{"compound": "Re single atom on freestanding graphene with a one-hexagon pore whose 6 edge atoms are singly passivated by H", "method": "RPBE on r2SCAN+rVV10 geometries", "remark": "the same calculation in r2SCAN+rVV10 missed its lab check; a lower state that displaces an atom of the sheet isn't counted", "energy of the lowest-energy site referenced to the adatom on the pristine sheet [eV]": -0.60}